Simulation summary

1. thermal ALD of Mo on Mo(110) from MoBr4, then Si2H6, doses: 10 Pa for 2 s then 100 Pa for 10 s, with 5 s purges: a mean-field microkinetic model on r2SCAN+rVV10//rev-vdW-DF2 (worse than guessing on published processes) (remark: this model missed its lab check; self-limited growth, with solid Mo5Si3 favoured) net growth per cycle of molybdenum at a deposition temperature of 200 °C 1.8 atoms/nm², net growth per cycle of molybdenum at a deposition temperature of 300 °C 7.1 atoms/nm²
2. thermal ALD cycle MoCl₅ → purge → Si₂Cl₆ → purge → H₂ → purge for MoSi₂ on Si-terminated MoSi₂(112) of the tetragonal phase, doses: 10 Pa for 2 s then 100 Pa for 10 s then 100 Pa for 10 s, with 5 s purges: a mean-field microkinetic model on optB88-vdW//rev-vdW-DF2 (worse than guessing on published processes) (remark: this model missed its lab check; some by-products' volatility is assumed; saturation is unsure, as dense layers rebuild the surface; no growth of MoSi2, with solid MoCl2 favoured; that may be false, as this functional puts deposition too far uphill; not yet steady) net growth per cycle of molybdenum at a deposition temperature of 100 °C 0.00 atoms/nm², net growth per cycle of silicon at a deposition temperature of 100 °C -0.013 atoms/nm²
3. thermal atomic layer deposition of Mo₃Si from MoCl₄ followed by SiH₄ on the Si-terminated Mo₃Si(110) surface, doses: 10 Pa for 2 s then 100 Pa for 10 s, with 5 s purges: a mean-field microkinetic model on optB88-vdW//rev-vdW-DF2 (worse than guessing on published processes) (remark: this model missed its lab check; some by-products' volatility is assumed; self-limited growth, off the film's composition; the amount may depend on the film's assumed reach) net growth per cycle of molybdenum at a deposition temperature of 200 °C 16 atoms/nm², net growth per cycle of silicon at a deposition temperature of 200 °C 33 atoms/nm², net growth per cycle of molybdenum at a deposition temperature of 300 °C 22 atoms/nm², net growth per cycle of silicon at a deposition temperature of 300 °C 44 atoms/nm², net growth per cycle of molybdenum at a deposition temperature of 400 °C 22 atoms/nm², net growth per cycle of silicon at a deposition temperature of 400 °C 43 atoms/nm²